First-principles data

compound & symmetry & case & theory & remark & result \\
\hline
hydrogen-terminated silicon (100)-(2×1) with one hydrogen atom at each end of every dimer & - & those unreacted Si-H bonds that were held in place (3 per cell) around the step Si-H* + Ir(acac)3 → Si-Ir(acac)2* + Hacac, 1.2 nm² cell & finite-field PBEsol & not checked against measurements; the product may have lower forms; each bond is taken as a local mode & summed infrared intensity of their stretches (after the step, field normal to the surface) 28 km/mol \\
ZrO$_2$($\bar{1}$11) (monoclinic, clean surface) & - & surface O atom (bonded to 2 Zr, and to Ti of the adsorbate; level with the adsorbate-free surface's top heavy atom; one of 2 alike) beside the adsorbed product of the step TiCl3* → TiCl2* + Cl* (earlier: TiCl4 dissociates at its bond to Cl), coverage 0.75 per nm² & PBEsol ΔSCF on r2SCAN+rVV10 geometries & its lab check passed, but had no case like this; the product may have lower forms & core-level O 1s binding energy (from the vacuum level of the adsorbate-free surface, calibrated to one measured line) 535.97 eV; core-level O 1s binding-energy shift (relative to the substrate's own line) 0.63 eV \\
an O vacancy with added H near the interface of amorphous HfO2 on amorphous Al2O3 & - & 1.9 Å into the amorphous Al2O3 from interface 1 & TASK & one site in one model; shallow levels aren't counted; the passivant doesn't stay bonded at the defect & stable charge with the Fermi level at the VBM of amorphous HfO2 3 e; stable charge with the Fermi level at the CBM of amorphous HfO2 1 e \\
α-AlF3(01-12) with one added AlF3 unit & - & ligand transfer F* + Al(CH3)3 → CH3* + AlF(CH3)2, which hands CH3 to the added Al atom (originally bonded to 5 F; already with 2 CH3 in place of as many F), 1.92 nm² cell & RPBE//r2SCAN+rVV10 & not checked against measurements; other bonds change too; the product has a lower form & reaction energy (from the separated reactants to the separated products) 1.56 eV; desorption energy of the gaseous product 1.52 eV \\
near-interface P_In in an Al$_2$O$_3$/InP(001) stack with an In-terminated InP surface & - & 8.6 Å into the InP from interface 2, the lower cation-terminated (001) face of InP against Al2O3, at a site bonded to 4 P & r²SCAN & one site in one model; the same calculation in HSE06 missed its lab check & effective correlation energy U (charge +1) 0.19 eV; effective correlation energy U (charge 0) 0.58 eV \\
diamond-cubic Ge & - & Bi–P complex (BiGe–PGe), at the measured lattice, charge +1, spin 1/2, about Cs symmetry, nucleus: Ge with 4 Ge at 2.44 to 2.45 Å, 5.95 Å from the atom with the most spin, mean of 2 alike & HSE & this charge is never the stable one; the isotropic part lacks core polarization & principal ⁷³Ge hyperfine value (smallest in size) -11.8 MHz; principal ⁷³Ge hyperfine value (middle in size) -12.0 MHz; principal ⁷³Ge hyperfine value (largest in size) -13.0 MHz \\
ZrO$_2$:Ba,Nb (6.25 and 12.5 cat%, respectively) in the monoclinic P21/c phase & - & stress-free, one quasi-random Zr26Nb4Ba2O64 cell & GGA-PBEsol & - & mean static permittivity (at fixed strain) 24.9; lowest principal static permittivity (at fixed strain) 19.2; middle principal static permittivity (at fixed strain) 27.1; highest principal static permittivity (at fixed strain) 28.5 \\
bare rutile TiO$_2$(110) & - & ordered monolayer of the carboxylic acid C7H5F9O2 (R-COOH → RCOO* + H*, R = 1H,1H,2H,2H-perfluorohexyl, H* on a surface anion), 2.09 molecules per nm², 2 per cell & optB88-vdW on rev-vdW-DF2 geometries & not checked against measurements; sensitive to the slab's thickness & reaction energy per molecule (from the uncoated surface and the gas, negative if favourable) -2.64 eV \\
amorphous gallium-zinc oxide (1:1 Ga:Zn) & - & O atom (bonded to 2 Ga and 1 Zn; 2.84 Å from the defect) at interstitial H (charge -1; as H on metal; nearest metals Zn at 1.7 Å, Zn at 1.8 Å, Ga at 3.0 Å, Ga at 3.1 Å and Ga at 3.1 Å) & LAK on r2SCAN geometries & such values missed their lab check; a learned potential made the glass; usually not the lowest form at this charge & quadrupole coupling C_Q of ¹⁷O -4.86 MHz \\
amorphous In-Ga oxide (In:Ga = 2:1) & - & Ga atom (bonded to 5 O; 3.96 Å from the defect) (the lower in coupling of 2 such) at an O vacancy (charge +2; the missing O was bonded to 4 In; nearest metals In at 2.2 Å, In at 2.4 Å, In at 2.6 Å, In at 2.7 Å and In at 3.5 Å) & r²SCAN & such values missed their lab check; a learned potential made the glass & quadrupole coupling C_Q of ⁷¹Ga -27.8 MHz; field-gradient asymmetry η 0.21 \\
Aurivillius-phase SrBi2Ta2O9 & Cmc21 & Fe on Ta's site & r2SCAN with HSE06 band edges & less sure for a partly filled d or f shell; a charge may not be stable; the host's gap is unsure; this method missed its lab check & transition level above valence band (0/-1) 1.33 eV; transition level below conduction band (0/-1) 2.44 eV; transition level above valence band (-1/-2) 1.54 eV; transition level below conduction band (-1/-2) 2.23 eV \\
atomic I adsorbed on Ru(0001) precovered with 1.3 dmpd per nm² & - & 1.59 nm² cell, dmpd: 2,4-dimethylpentadienyl & optB88-vdW//rev-vdW-DF2 & the same calculation in rev-vdW-DF2 missed its lab check on clean surfaces; the clean surface's cell may differ in width & change in adsorption energy from the clean surface (positive if weaker) 0.01 eV \\
amorphous indium-zinc oxide (2:1 In:Zn) & - & In atom (bonded to 6 O; 2.72 Å from the defect) at interstitial H (charge -1; as H on metal; nearest metals Zn at 1.7 Å, In at 1.9 Å, In at 2.7 Å, In at 3.1 Å and In at 3.2 Å) & r²SCAN & such values missed their lab check, which had only other elements; a learned potential made the glass; usually not the lowest form at this charge & quadrupole coupling C_Q of ¹¹⁵In -328 MHz; field-gradient asymmetry η 0.16 \\
outward transport of carbon atoms at the NiAl (100) facet terminated by aluminum & - & 1.5 C atoms/nm², from its most stable site up to 2.15 Å deep to that on the surface & RPBE on rescaled rev-vdW-DF2 geometries & not checked against measurements; a host atom moved far off its site; metastable, as a structure with a displaced host atom lies lower; a lower minimum on the inner side makes the barrier from there higher; the saddle leads to a state with a displaced host atom; not the effective barrier, as the route passes a lower minimum that would trap the atom & energy of the saddle point relative to the starting site (without zero-point energy) 0.00 eV \\
wurtzite AlN & P6$_3$mc, #186 & C–vacancy complex (CN–VAl), net spin 0 μB at charge 0 and 1 μB at charge -1, in a metastable form at charge -1 & HSE & it has rearranged away from the named sites; one charge is never the lowest (negative U); the same atoms are lower as another defect; such values missed their lab check & emission width at 0 K (hole capture at charge -1) 0.64 eV \\
step NH* + O* → OH* + N* on the (111) facet of Pt & - & - & rev-vdW-DF2 & not checked against measurements & reaction energy (each species adsorbed separately) 0.38 eV \\
c-BN & - & Mg–H complex (Mg$_{\mathrm{B}}$–H$_{\mathrm{i}}$), charge +1, spin 1/2, about Cs symmetry, nucleus: B with 4 N at 1.52 to 1.57 Å, 1.52 Å from the atom with the most spin, mean of 2 alike & r2SCAN on HSE06 geometries & probably depends on the cell's size & quadrupole coupling eQVzz/h of ¹¹B -0.36 MHz; net spin on the atom (in its Voronoi cell) -0.002 electrons \\
bare Ti(0001) & - & surface Ti atom (bonded to 9 Ti, and to 2 C and 2 O of the adsorbate; 0.3 Å above the adsorbate-free surface's top heavy atom) beside reacted Mo(CO)6 (split into C4MoO4 (on Ti), C (on Ti), O (on Ti) and CO (on Ti)), coverage 0.84 per nm² & RPBE ΔSCF on r2SCAN+rVV10 geometries & its lab check passed, but had no case like this; other products may be lower & core-level Ti 2p3/2 binding energy (from the Fermi level, calibrated to one measured line) 454.09 eV; core-level Ti 2p3/2 binding-energy shift (relative to the substrate's own line) 0.35 eV \\
hexagonal NbSi$_2$ & P6$_2$22, #180 & vanadium diffusion via vacancies, on Nb's site, paired with a vacancy of Nb & PBEsol on r2SCAN geometries & not checked against measurements & solute-vacancy binding energy (positive if they attract) 0.10 eV \\
normal-density SiO$_2$ continuous random network generated by bond switching & - & reaction Si-O + HCl → Si-Cl + H-O of one molecule with one Si-O bond, at one 1.62 Å bond picked as typical, with the attacked Si bonded to 4 O, and the leaving O to 2 Si at an angle of 156° to the bond & r2SCAN+rVV10 & the glass is a bond-switching model & zero-point correction to the energy of the molecule beside the bond before it reacts (relative to the free gas and the empty glass) 0.05 eV \\
the aqueous cleavage of the Zr-O bond of ZrF3-OSi(OH)3 (a cluster model of a silicate of Zr) by acid hydrolysis with H3O⁺ & - & 3 further explicit waters, etchant at 1 mol/L, hydrolysis & r2SCAN-D4/SMD//B3LYP-D4 & this method missed its lab check; includes the metal's uptake of water; the metal may hold too few waters; forms with a further bridge, which can be much lower, were left out & Gibbs energy of the reactant complex relative to the separated reactants (25 °C) -41.4 kJ/mol; Gibbs energy of the transition state relative to the separated reactants (Zr-O breaks, 25 °C) -28.0 kJ/mol; Gibbs energy of the product complex relative to the separated reactants (25 °C) -47.0 kJ/mol \\
wurtzite GaN & - & Mn–Si complex (MnGa–SiGa), charge 0, Cs symmetry, local vibrational mode: the 8th highest of 8, in a phonon gap & r²SCAN & - & share of the mode's kinetic energy (on the defect's Si) 0.39; share of the mode's kinetic energy (on an N 1.74 Å from the defect's Si) 0.11; share of the mode's kinetic energy (on an N 1.78 Å from the defect's Si, the higher in share of 2 such) 0.06; share of the mode's kinetic energy (on an N 1.79 Å from the defect's Si) 0.06; share of the mode's kinetic energy (on an N 1.78 Å from the defect's Si, the lower in share of 2 such) 0.06; share of the mode's kinetic energy (on a nearby Mn) 0.05 \\
4H-SiC & P6$_3$mc, #186 & O–Si complex (OC–SiC), 4H polytype, charge +1, spin 1/2, on the hexagonal site of C and the quasi-cubic site of C, about Cs symmetry, nucleus: Si with 4 C at 1.86 to 1.90 Å, 3.1 Å from the atom with the most spin, mean of 2 alike & DD-PBE0 on HSE06 geometries & this charge is never the stable one; the isotropic part lacks core polarization & isotropic ²⁹Si hyperfine coupling a -16.5 MHz; axial ²⁹Si hyperfine coupling b (A∥ = a + 2b) -0.96 MHz \\
Si$_{0.5}$Ge$_{0.5}$(100) decorated with OH on each dimer's Si atom and H on its Ge atom, zigzag along the row & - & band of the symmetric C-H stretch of CH3 bonded to N (6 modes per cell) at the reacting site after the step O-H* + Hf(NMe2)4 → O-Hf(NMe2)3* + HNMe2, 1.2 nm² cell & r2SCAN+rVV10 & not checked against measurements; one random arrangement of the alloy; the product may have lower forms & infrared intensity (per cell, field normal to the surface) 66 km/mol \\
amorphous mixed oxide of indium, gallium and zinc in the atomic proportions 2:1:2 & - & Zn atom (bonded to 4 O at 1.91 to 2.02 Å), defect-free, quenched sample 7 & LAK on r2SCAN geometries & such values missed their lab check; a learned potential made the glass & quadrupole coupling C_Q of ⁶⁷Zn -22.6 MHz \\
aqueous cleavage of the Si-O bond of Si(C(CH3)3)(CH3)2-OSiH3 (a cluster model of a silylated oxide or low-k film) by HF2⁻ & - & 3 further explicit waters, etchant at 1 mol/L, direct path with no adduct & r2SCAN-D4/SMD//B3LYP-D4 & this method missed its lab check; the change with temperature is unreliable & log10 of the Eyring rate per bond in s⁻¹ (80 °C, 1 mol/L of etchant) -3.5 \\
adsorbate-free β-Si$_3$N$_4$(0001) & - & surface Si atom (bonded to 3 N, and to N of the adsorbate; 0.2 Å below the adsorbate-free surface's top heavy atom; one of 2 alike) beside reacted SiMe2(NMe2)2 (split into C6H17N2Si (on N and Si) and H (on N)), coverage 0.67 per nm² & r2SCAN on r2SCAN+rVV10 geometries & the surface is metastable, as it has a lower form; other products may be lower & Bader charge of Si (ground state) 3.05 e; Bader charge of Si (with the core hole, counting its charge) 2.92 e; range of the initial-state Si 2p3/2 shifts over the like atoms (highest less lowest) 0.12 eV \\
amorphous InGaZnO$_4$ & - & metal atom (of those within 4 Å) whose 1s level changes most at interstitial H (charge +1) & r2SCAN ΔSCF & not checked against measurements; a learned potential made the glass; without the cell's charged background, about 0.2 eV higher per unit of positive charge; some sites include a lasting rearrangement of the glass & core-level In 3d binding-energy shift (relative to its element's mean in the defect-free film, lowest of 13 sites where that is In) -0.62 eV; core-level In 3d binding-energy shift (relative to its element's mean in the defect-free film, highest of 13 sites where that is In) 0.62 eV; core-level In 3d binding-energy shift (relative to its element's mean in the defect-free film, mean over the 6 sites where it's bonded to 6 O) -0.11 eV \\
N on O's site near the interface of SiO2 on the polar faces of Al0.25Ga0.75N & - & 2.2 Å into the amorphous SiO2 from interface 1, the metal face, (0001), of Al0.25Ga0.75N against SiO2, at a site bonded to 2 Si, Fermi level at the VBM of Al0.25Ga0.75N, against N2 molecules and O2 molecules & r²SCAN & one site in one model; includes a wider rearrangement of the stack; not checked against measurements & formation energy (charge +2) 4.46 eV; formation energy (charge -1) 5.76 eV; formation energy (charge -2) 10.08 eV \\
HfO$_2$($\bar{1}$11) (monoclinic, clean surface) & - & surface O atom (bonded to 2 Hf, and to Ta of the adsorbate; 0.2 Å above the adsorbate-free surface's top heavy atom) beside the adsorbed product of the step Ta(NMe2)5 → Ta(NMe2)4* + NMe2*, coverage 0.76 per nm² & r2SCAN ΔSCF on r2SCAN+rVV10 geometries & its lab check passed, but had no case like this; the product may have lower forms & core-level O 1s binding energy (from the vacuum level of the adsorbate-free surface, calibrated to one measured line) 535.48 eV; core-level O 1s binding-energy shift (relative to the substrate's own line) 0.00 eV; initial-state part of the O 1s shift (relative to the substrate's own line) 0.16 eV; final-state (screening) part of the O 1s shift (relative to the substrate's own line) -0.16 eV \\
amorphous In-Zn oxide (In:Zn = 1:5) & - & Zn atom (bonded to 4 O; 2.44 Å from the defect) at interstitial H (charge +1; as a hydroxyl; nearest metals Zn at 2.2 Å, Zn at 2.4 Å, Zn at 2.4 Å, Zn at 2.7 Å and In at 2.7 Å) & r²SCAN & such values missed their lab check; a learned potential made the glass; includes a lasting rearrangement of the glass & quadrupole coupling C_Q of ⁶⁷Zn -14.4 MHz; field-gradient asymmetry η 0.73 \\
gas-phase dissociation InBr3(NCMe) → InBr2(NCMe) + Br & - & NCMe: acetonitrile & CCSD(T)//ωB97X-D3(BJ) & not checked against measurements & bond dissociation energy at 0 K 3.44 eV \\